sulfur substituting for copper at the coincidence interface between Al-terminated θ-CuAl2(001) and Ta-terminated WC-type TaN(0001) (1 solute per 1.08 nm², 3:15 surface unit cell match, twist angle 15°, TaN strain 0.1% and -3.7%) was studied in r2SCAN (remark: not checked against measurements; an idealized interface, with no sites tried inside the TaN; the fracture surfaces are metastable; may depend strongly on the coverage; the host has moments that may be an artifact; the conductor would break within itself first), where its free-surface segregation energy from its most stable form, off the lattice sites beside an empty Cu site, in bulk CuAl2 (negative if bound) (solute on the CuAl2 fracture surface) equals -3.44 eV.